LuNi$_4$P$_2$ (space group P4$_2$/mnm, tetragonal) (crystal structure from r2SCAN) was studied in r²SCAN + spin-orbit coupling, where its mean Fermi velocity v$_F$ equals 2.54 ×10⁵ m/s.

A vacancy of Si next to interstitial H in 3C-SiC (space group F-43m) (3C polytype, charge 0, spin 3/2, about C3v symmetry, nucleus: C with 4 Si at 1.88 to 1.89 Å, 2.91 Å from the atom with the most spin, mean of 6 alike) was studied in HSE06 (remark: a state with opposed spins is lower; not HSE06's ground state), where its ¹³C Fermi contact term a equals 6.03 MHz, its ¹³C anisotropic hyperfine parameter b (A∥ = a + 2b) equals 1.56 MHz, its spin density integrated over the atom's Voronoi cell equals 0.041 electrons, its local s-channel spin population (PAW-sphere projection) equals 0.003 electrons and its p contribution to the site's PAW-sphere spin magnetisation equals 0.023 electrons.

the Zr + Ru system (two neutral atoms in free space) (most stable electronic state found, E = 0 for the dissociated atoms) was studied in scalar-relativistic MP2 (remark: not checked against measurements; far from CCSD(T), as second order isn't enough), where its interatomic potential at 1.8 Å equals -8.758 eV and its interatomic potential at 2 Å equals -9.536 eV.

An O atom (bonded to H and C) of gaseous 2-dimethylaminoethanol (Hdmae) (isolated molecule) was studied in r²SCAN+rVV10, where its bonded O–H distance equals 0.97 Å and its bonded O–C distance equals 1.41 Å.

Within r2SCAN, the recoil ejection of Br from the surface of H-terminated Si(111) (initially one H per surface Si) with 0.9 H atoms per nm² replaced by Br (outermost Br atom with 1 Br-Si bond to the surface, recoil along the outward surface normal, 1.15 nm² cell, 0 K) (remark: Bader's method divides the host's own bonds unreliably) is found to have a mean Bader charge on the bonded Si neighbors before the kick of 0.43 e.

a (111) superlattice of perovskite SrTiO3 and SrHfO3 (3 and 1 cation planes in turn, stress-free, space group P-1, pseudocubic axes a ≤ b ≤ c) was studied in PBEsol on r²SCAN+rVV10 geometries (remark: this method missed its lab check), where its optical dielectric constant ε$_{opt}$ (E ∥ a) equals 5.75, its high-frequency dielectric constant along b equals 5.72 and its c-axis electronic dielectric constant equals 5.77.

the reaction Me-amd* → CH3NC(CH2)NCH3* + H* on Si-terminated NiSi2(111) (Me-amd: N,N'-dimethylacetamidinate) was studied in RPBE//rev-vdW-DF2, where its intrinsic activation energy of the surface step, from the adsorbed reactant equals 1.16 eV.

the gas-phase abstraction SiHCl3 + CF3 → SiCl3 + CHF3 was studied in ωB97M-V//ωB97X-D3(BJ) (remark: this method missed its lab check on activation energies), where its 298 K activation enthalpy for the doublet channel measured from the separated-reactant asymptote equals 19.5 kJ mol⁻¹.

An In atom (bonded to 5 O; 3.96 Å from the defect) at an O vacancy holding one H (charge +1; as H on metal; the missing O was bonded to 1 In, 1 Ga and 1 Zn; nearest metals Zn at 1.8 Å, Ga at 2.2 Å, In at 2.2 Å, Ga at 3.2 Å and Zn at 3.7 Å) in amorphous InGaZnO$_4$ with a low mass density of 4.75 g cm⁻³ was studied in r2SCAN (remark: such values missed their lab check, which had only other elements; a learned potential made the glass), where its C_Q (e²qQ/h) of ¹¹⁵In equals 361 MHz and its electric-field-gradient (EFG) asymmetry η equals 0.38.

Within rev-vdW-DF2//r²SCAN+rVV10, the etch step *Al + *NH2 + HCl(g) → *Al-Cl + NH3(g) (HCl turning NH2 into NH3) on AlN(0001), with NH2 on three in four of the top Al atoms and NH3 on the rest (1.00 nm² cell) (remark: not checked against measurements; a higher saddle may lie on the way; a lower path may exist; the polar slab has an unscreened field; the saddle covers only a later part of the step; the saddle covers only part of the step; the saddle may be that of another motion) is found to have a reverse barrier height measured from the adsorbed product state of 1.30 eV.

Within r²SCAN ΔSCF on HSE06 geometries, an N atom (bonded to 4 Ga at 1.94 to 1.95 Å; 1.0 Å into the GaN from the interface at the N face (000-1) of GaN) in a stack of pseudomorphic Al0.5Ga0.5N on GaN(0001) (remark: atoms' shifts narrowly missed their lab check; one small model of the interface; the alloy is an ordered stand-in) is found to have a nitrogen 1s binding energy minus its average over the interior of the GaN of -0.09 eV.

A nitrogen vacancy defect (v$_{N}$) in beta-silicon nitride (charge -2, spin 1/2, on the N site with 3 Si at a mean 1.74 Å, about Cs symmetry, nucleus: Si with 3 N at 1.83 to 1.91 Å and 2 Si at 2.47 Å, with the most spin) was studied in DD-PBE0 on HSE06 geometries, where its spin density integrated over the atom's Voronoi cell equals 0.234 electrons.